{"compound": "BaSr2CaS4", "space_group": "Cmmm, #65", "method": "r²SCAN", "remark": "doubtful", "electron effective mass [m_e]": 0.44}
{"compound": "TaNb14Sn", "space_group": "P4/mmm, #123", "system": "neutral Ta-on-Nb antisite (TaNb) (site 2 of 5), 32-atom supercell", "method": "HSE", "density of states within about 0.4 eV of the Fermi level [states/eV per atom]": 0.904}